| Compound | Space group | System | Theory | Remark | Result |
|---|---|---|---|---|---|
| gaseous Ga(NEt2)2 | - | name: bis(diethylamido)gallium | ωB97X-D3(BJ) | - | E_ZPE 7.578 eV |
| zinc-blende GaAs | F4̄3m | silicon atom occupying a gallium lattice site paired with an oxygen atom occupying an arsenic lattice site, charge +2, atom: Si with 1 O at 1.63 Å and 3 As at 2.40 to 2.48 Å, part of the defect | HSE06 ΔSCF on r²SCAN geometries | such values missed their lab check; one k-point can split like atoms by about 0.3 eV; the frozen core may make Si's shifts 10 to 20% too large | Si 2p core-level binding energy shift relative to substitutional Si on the Ga site in charge state +1 0.55 eV |